We ran r2SCAN on InGeTe3 (R-3) and found that its computed Kane parameter Ep for the transition across the lowest direct bandgap is 0.14 eV.
When GeAsS (C2/m) is calculated with r2SCAN+D4, the computed Kane parameter Ep for the transition across the lowest direct bandgap is 1.41 eV.
When Zn(HCO2)(OH) (Cc) (gap: HSE06, wavelength: 589, thickness: 500) is calculated with r2SCAN, the computed Kane parameter Ep for the transition across the lowest direct bandgap is 0.67 eV.
We ran r2SCAN on LiCa3NbN4 (P-1) and found that its computed Kane parameter Ep for the transition across the lowest direct bandgap is 0.53 eV.
We ran r2SCAN+rVV10 on Li2Sn2Te3 (R-3m) and found that its computed Kane parameter Ep for the transition across the lowest direct bandgap is 0.48 eV.
We ran PBEsol on LuAcS3 (Pnma) (gap: HSE06, wavelength: 589, thickness: 500) and found that its computed Kane parameter Ep for the transition across the lowest direct bandgap is 0.00 eV.
We ran r2SCAN on MgIn2S4 (P-3m1) and found that its computed Kane parameter Ep for the transition across the lowest direct bandgap is 1.08 eV and its computed optical absorption edge minus bandgap is 0.59 eV.
We ran r2SCAN on BaInSnH (P3m1) and found that its computed Kane parameter Ep for the transition across the lowest direct bandgap is 12.56 eV.
We ran r2SCAN on HgTe2O5 (Pbcn) and found that its computed Kane parameter Ep for the transition across the lowest direct bandgap is 0.00 eV.
When anti-Ruddlesden–Popper Ba4As2O (I4/mmm) is calculated with r2SCAN, the computed Kane parameter Ep for the transition across the lowest direct bandgap is 2.30 eV and the computed optical absorption edge minus bandgap is 0.05 eV.
We ran r2SCAN+rVV10 on BaSrNI (P2/m) and found that its computed Kane parameter Ep for the transition across the lowest direct bandgap is 0.05 eV.
We ran r2SCAN on Be2TaN3 (P-3m1) and found that its computed Kane parameter Ep for the transition across the lowest direct bandgap is 0.65 eV.
When Rb2Na2BeP2 (R-3m) (gap: HSE06, wavelength: 589, thickness: 500) is calculated with r2SCAN, the computed Kane parameter Ep for the transition across the lowest direct bandgap is 0.00 eV.
When RbCuCdI6 (P2) is calculated with r2SCAN+rVV10, the computed Kane parameter Ep for the transition across the lowest direct bandgap is 2.77 eV.
We ran r2SCAN on CsMoO2(AsO4) (Fddd) and found that its computed Kane parameter Ep for the transition across the lowest direct bandgap is 0.00 eV.
When SrZnO2 (Cmcm) is calculated with r2SCAN, the computed Kane parameter Ep for the transition across the lowest direct bandgap is 0.00 eV.
When LiMg2TcN4 (Pc) is calculated with r2SCAN, the computed Kane parameter Ep for the transition across the lowest direct bandgap is 0.03 eV.
We ran r2SCAN on ThOTe (P4/nmm) and found that its computed Kane parameter Ep for the transition across the lowest direct bandgap is 0.00 eV.
We ran r2SCAN+rVV10 on Rb2ZrAs2 (Ibam) (gap: HSE06, wavelength: 589, thickness: 500) and found that its computed Kane parameter Ep for the transition across the lowest direct bandgap is 0.00 eV.
When CdGeP2 chalcopyrite is calculated with r2SCAN+rVV10, the computed Kane parameter Ep for the transition across the lowest direct bandgap is 4.44 eV.
We ran r2SCAN+rVV10 on SnAsBr (P-3m1) and found that its computed Kane parameter Ep for the transition across the lowest direct bandgap is 10.09 eV and its computed optical absorption edge minus bandgap is 0.03 eV.
We ran r2SCAN on Cs3PO4 (Imm2) (gap: HSE06, wavelength: 589, thickness: 500) and found that its computed Kane parameter Ep for the transition across the lowest direct bandgap is 0.00 eV.
When AgAlSn2P4 (I-4) is calculated with r2SCAN+rVV10, the computed Kane parameter Ep for the transition across the lowest direct bandgap is 4.46 eV.
When Sr3P4 (Fdd2) is calculated with r2SCAN+rVV10, the computed Kane parameter Ep for the transition across the lowest direct bandgap is 0.41 eV.
When KPaO3 (Pm-3m) is calculated with r2SCAN, the computed Kane parameter Ep for the transition across the lowest direct bandgap is 0.00 eV.
When Zn3In2Se6 (R3) is calculated with r2SCAN+rVV10, the computed Kane parameter Ep for the transition across the lowest direct bandgap is 2.51 eV.
We ran r2SCAN on K2TeCl4 (P4/mmm) and found that its computed Kane parameter Ep for the transition across the lowest direct bandgap is 0.00 eV.
When Hg3TiMoO2F8 (P1) is calculated with r2SCAN, the computed Kane parameter Ep for the transition across the lowest direct bandgap is 1.44 eV.
When K2Te2Se (Immm) is calculated with r2SCAN+rVV10, the computed Kane parameter Ep for the transition across the lowest direct bandgap is 0.00 eV.
We ran r2SCAN on SnO (P21/c) and found that its computed Kane parameter Ep for the transition across the lowest direct bandgap is 0.66 eV and its computed optical absorption edge minus bandgap is 0.16 eV.
When Sr4N2Te (C2/m) is calculated with r2SCAN, the computed Kane parameter Ep for the transition across the lowest direct bandgap is 0.43 eV and the computed optical absorption edge minus bandgap is 0.67 eV.
When Zn2NBr (Pna21) is calculated with r2SCAN, the computed Kane parameter Ep for the transition across the lowest direct bandgap is 0.07 eV.